DFT results

- Sc3Te2Se2 (space group C2/m): r2SCAN bulk modulus 54 GPa
- triclinic Ag2CdSnTe2Se2 (space group P1, No. 1): r2SCAN bulk modulus 44 GPa
- rhombohedral Sc4HfN4 (space group R-3m, No. 166): r2SCAN bulk modulus 165 GPa
- triclinic Sr5Ti5O13 (space group P-1, No. 2): r2SCAN bulk modulus 140 GPa